rev-vdW-DF2 + harmonic transition-state theory predicts that outward diffusion of O at the Si/Ti-terminated C54-TiSi2(131) surface (axes a < b < c, the most weakly bound atom of an adsorbed layer of 9.5 O atoms/nm² (7 per cell), with the others left on the surface, from its most stable site up to 2.15 Å deep to that on the surface) (remark: not checked against measurements) has a log10 of the rate coefficient in 1/s at 200 °C of 5.2, a log10 of the rate coefficient in 1/s at 300 °C of 6.5 and a log10 of the rate coefficient in 1/s at 400 °C of 7.5.
HSE06 on r²SCAN geometries gives an In atom (bonded to 6 O; to 4 O without the defect; 2.60 Å from the defect) at interstitial H (charge +1; as a hydroxyl; nearest metals Zn at 2.4 Å, Zn at 2.5 Å, In at 2.6 Å, In at 2.9 Å and Zn at 2.9 Å) in a-InZnO (In:Zn = 1:3) (remark: such values missed their lab check, which had only other elements; a learned potential made the glass; includes a lasting rearrangement of the glass) a C_Q(¹¹⁵In) of -231 MHz.